Simulation summary

With r²SCAN, we obtain for PbPt2O4 (P-1) (r2SCAN structure, axes a < b < c) a mean Fermi velocity vF of 4.25 ×10⁵ m/s.
Calculations on platinum copper boride (Pt9Cu3B5) (P-62m) (at the r2SCAN equilibrium geometry) with r²SCAN yield a mean Fermi velocity vF of 4.96 ×10⁵ m/s.
With HSE06, we obtain for yttrium magnesium germanide (Y2MgGe2) (P4/mbm) (at the r2SCAN equilibrium geometry) a mean Fermi velocity vF of 5.93 ×10⁵ m/s.
Calculations on Cu2TiAl intermetallic (Fm-3m) (at the r2SCAN equilibrium geometry) with LAK yield a mean Fermi velocity vF of 5.62 ×10⁵ m/s.
With LAK, we obtain for molybdenum nickel phosphide (MoNiP) (P-62m) (at the r2SCAN equilibrium geometry) a mean Fermi velocity vF of 2.37 ×10⁵ m/s.
Calculations on yttrium gallium iodide (YGaI) (P-3m1) (at the r2SCAN equilibrium geometry) with PBEsol (remark: without dispersion, so weakly bound layers or chains may lie too far apart) yield a mean Fermi velocity vF of 2.97 ×10⁵ m/s.
Calculations on LaNiPO (P4/nmm) (at the r2SCAN equilibrium geometry) with r2SCAN+SOC yield a mean Fermi velocity vF of 5.51 ×10⁵ m/s.
With PBEsol, we obtain for sodium platinum boride (NaPt3B) (P6/mmm) (at the r2SCAN equilibrium geometry) a mean Fermi velocity vF of 7.73 ×10⁵ m/s.
Calculations on LiMg2Ga intermetallic (Fm-3m) (at the r2SCAN equilibrium geometry) with HSE06 yield a mean Fermi velocity vF of 7.17 ×10⁵ m/s.
Calculations on niobium sulfide (Nb3S4) (P63/m) (at the r2SCAN equilibrium geometry) with r2SCAN+SOC yield a mean Fermi velocity vF of 2.54 ×10⁵ m/s.
With LAK, we obtain for α-V3S (at the r2SCAN equilibrium geometry) a mean Fermi velocity vF of 1.76 ×10⁵ m/s.
With r²SCAN, we obtain for LaPdCd2 (Cmcm) (r2SCAN structure, axes a < c < b) a mean Fermi velocity vF of 5.46 ×10⁵ m/s.
With r²SCAN, we obtain for Cu3Au-type Pd3Pb (at the r2SCAN equilibrium geometry) a mean Fermi velocity vF of 4.18 ×10⁵ m/s.
Calculations on yttrium palladium silicide (YPd2Si2) (I4/mmm) (at the r2SCAN equilibrium geometry) with LAK yield a mean Fermi velocity vF of 7.21 ×10⁵ m/s.
Calculations on Zr2Cu (C2/m) (r2SCAN structure, axes b < c < a) with r2SCAN+SOC yield a mean Fermi velocity vF of 2.85 ×10⁵ m/s.
Calculations on strontium palladium silicide (SrPdSi) (P213) (at the r2SCAN equilibrium geometry) with r²SCAN yield a mean Fermi velocity vF of 5.51 ×10⁵ m/s.
Calculations on NaAuSn intermetallic (Pnma) (relaxed using the r2SCAN functional, b the shortest axis and c the longest) with r²SCAN yield a mean Fermi velocity vF of 8.24 ×10⁵ m/s.
With r²SCAN, we obtain for rock salt silver fluoride (at the r2SCAN equilibrium geometry) (remark: its Fermi surface is small, so slight doping could change this greatly; it has a gap, or nearly one, in some functional, so may be no metal; the lattice has imaginary phonons at 295 K in one or more functionals) a mean Fermi velocity vF of 2.29 ×10⁵ m/s.
Calculations on lithium strontium germanide (LiSrGe2) (Pnma) (relaxed using the r2SCAN functional, b the shortest axis and c the longest) with r²SCAN yield a mean Fermi velocity vF of 6.39 ×10⁵ m/s.
With PBEsol, we obtain for D022 Al3Nb (I4/mmm) (r2SCAN structure) a mean Fermi velocity vF of 4.11 ×10⁵ m/s.
With r²SCAN, we obtain for PtGe2 (Pnnm) (r2SCAN structure, axes c < a < b) a mean Fermi velocity vF of 6.56 ×10⁵ m/s.
With LAK, we obtain for CaCu5-type LaCu5 (at the r2SCAN equilibrium geometry) a mean Fermi velocity vF of 5.38 ×10⁵ m/s.
Calculations on yttrium copper phosphide (YCuP2) (P4/nmm) (at the r2SCAN equilibrium geometry) with HSE06 yield a mean Fermi velocity vF of 12.5 ×10⁵ m/s.
With PBEsol, we obtain for Mg2Hg intermetallic (Pnma) (relaxed using the r2SCAN functional, b the shortest axis and c the longest) a mean Fermi velocity vF of 10.0 ×10⁵ m/s.